Calculated properties

1. clean α-Al2O3(0001), O atom (bonded to H and O, and to Al of the surface) of intact adsorbed H2O2, coverage 0.73 per nm²: r2SCAN on r2SCAN+rVV10 geometries O Bader charge (ground state) -0.79 e
2. (001)-oriented monoclinic HfO2 after surface hydroxylation (7.6 × 10¹⁴ OH/cm² in bridging sites), surface O atom (bonded to 3 Hf; 1.7 Å below the surface's top heavy atom; one of 4 alike): r2SCAN on r2SCAN+rVV10 geometries O Bader charge (ground state) -1.32 e, O Bader charge (core-hole state, incl. hole charge) -0.79 e